Calculated properties

tetragonal As3KZn4 [P4/mmm, #123]; SCAN (remark: doubtful: it includes the strain energy of another functional's geometry); enthalpy of formation -0.33 eV atom⁻¹
orthorhombic AlIn2Sb3 [Imm2, #44], -1% uniaxial strain along [100]; HSE; theoretical band gap 0.00 eV
orthorhombic Ag8TaZr [Cmmm, #65]; GGA-PBEsol; mean atomic volume 17.1 Å3/atom
rhombohedral Mg3Pb4S3Se4 [R3m, #160]; PET-OMAD-S (machine-learned potential); elastic stiffness coefficient c44 42.42 GPa; ν (Hill average) 0.278; speed of sound (longitudinal, polycrystalline) 3.817 km s⁻¹; transverse acoustic velocity v_T in polycrystalline form 2.115 km s⁻¹; θ_D from elastic constants 244.9 K